Crystal; Space group; Case; Method; Remark; Result
Cu2PbTe3; Imm2; on the lattice of Cu2SnTe3; HSE06 hybrid DFT; -; density of states within about 0.2 eV of the Fermi energy 0.102 states/eV per atom
Zn2Hg3S2Te3; Imm2; at 6 GPa; r2SCAN meta-GGA; -; density of states within about 0.2 eV of the Fermi energy 0.318 states/eV per atom
1T-titanium(IV) selenide; P-3m1; +1.5% uniaxial strain along [1-100], other dimensions held; rev-vdW-DF2; -; "density of states within about 0.2 eV of the Fermi energy 0.336 states/eV per atom; average vF 3.555 10⁵ m/s; energy relative to the unstrained structure 1.386 meV per atom; longitudinal stress in uniaxial tension (+) or compression (−) 1.634 GPa"
Fe3In; P63/mmc; spins up-up-down; r2SCAN meta-GGA; -; "density of states within about 0.2 eV of the Fermi energy 0.804 states/eV per atom; spin polarization near the Fermi level 6.06 %; largest atomic spin magnetic moment 2.771 μ_B"
ordered Ta1.5Nb0.5WCo; Pmm2; -; DFT (PBEsol); -; density of states within about 0.2 eV of the Fermi energy 0.918 states/eV per atom
ZrPt2Se4Te2; P3m1; -; r2SCAN-L; -; density of states within about 0.2 eV of the Fermi energy 0.190 states/eV per atom
GdPtSi; I41md; -; r2SCAN meta-GGA; -; "density of states within about 0.2 eV of the Fermi energy 0.560 states/eV per atom; spin polarization near the Fermi level 6.57 %; largest atomic spin magnetic moment 6.826 μ_B"
ZrVCu2Sn4; P4mm; -; WC; -; density of states within about 0.2 eV of the Fermi energy 0.434 states/eV per atom
lutecium; P63/mmc; +1.5% uniaxial strain along [11-20], other dimensions held; HSE06 hybrid DFT; -; "density of states within about 0.2 eV of the Fermi energy 1.560 states/eV per atom; average vF 3.148 10⁵ m/s; energy relative to the unstrained structure 1.645 meV per atom; longitudinal stress in uniaxial tension (+) or compression (−) 1.120 GPa"
TaRuCo2; I4/mmm; -1.6% biaxial strain in the (001) plane; mBEEF; -; "density of states within about 0.2 eV of the Fermi energy 0.684 states/eV per atom; average vF 3.523 10⁵ m/s"
calcium subnitride; R-3m; -; vdW-DF3-opt2; -; "density of states within about 0.2 eV of the Fermi energy 0.309 states/eV per atom; average vF 4.477 10⁵ m/s"
Zr3O; P6322; at 20 GPa; TM; -; density of states within about 0.2 eV of the Fermi energy 0.578 states/eV per atom
Ti4B2SnPb; P2/m; on the lattice of Ti4C2SnPb; HSE06 hybrid DFT; -; density of states within about 0.2 eV of the Fermi energy 0.206 states/eV per atom
RhCoZnAl; F-43m; -; HSE06 hybrid DFT; -; "density of states within about 0.2 eV of the Fermi energy 0.238 states/eV per atom; average vF 9.267 10⁵ m/s"
elpasolite-type Cs2KAgF6; -; -; DFT (PBEsol); doubtful: the average over energy may be far from the value at the Fermi level itself, and can even change the other way; density of states within about 0.2 eV of the Fermi energy 1.028 states/eV per atom
YPd5Al4; P4/mmm; on the lattice of ScPd5Al4; LDA (VWN); doubtful; density of states within about 0.2 eV of the Fermi energy 0.380 states/eV per atom
VRh; P4/mmm; +1.12% shear strain between [110] and [001]; SCAN+rVV10; -; "density of states within about 0.2 eV of the Fermi energy 1.010 states/eV per atom; average vF 4.562 10⁵ m/s; energy relative to the unstrained structure 0.548 meV per atom; shear stress 1.220 GPa"
In3Al2N4As; Imm2; +0.8% biaxial strain in the (001) plane; DFT (PBEsol); -; "density of states within about 0.2 eV of the Fermi energy 0.082 states/eV per atom; energy relative to the unstrained structure 0.716 meV per atom; mean biaxial stress (tension positive) 1.056 GPa"
Pt3Al; Pm-3m; -; HSE06 hybrid DFT; -; "density of states within about 0.2 eV of the Fermi energy 0.506 states/eV per atom; average vF 5.258 10⁵ m/s"
WMo6; I4/mmm; -; r2SCAN meta-GGA; doubtful; density of states within about 0.2 eV of the Fermi energy 0.509 states/eV per atom
TiZrVTe6; Cm; +0.8% biaxial strain in the (001) plane; r2SCAN+rVV10; -; "density of states within about 0.2 eV of the Fermi energy 0.363 states/eV per atom; spin polarization near the Fermi level 42.17 %; largest atomic spin magnetic moment 1.898 μ_B; energy relative to the unstrained structure 0.735 meV per atom; mean biaxial stress (tension positive) 0.526 GPa"
Li7Cu; C2/m; -; DFT-LDA; -; density of states within about 0.2 eV of the Fermi energy 0.444 states/eV per atom
ZrRhGa; P63/mmc; -; r2SCAN+SOC; -; "density of states within about 0.2 eV of the Fermi energy 0.643 states/eV per atom; energy relative to the P-62m phase 75.60 meV per atom"
Hf2FeSi; Pmmn; -; TM; -; "density of states within about 0.2 eV of the Fermi energy 0.802 states/eV per atom; spin polarization near the Fermi level -11.50 %; largest atomic spin magnetic moment 0.951 μ_B"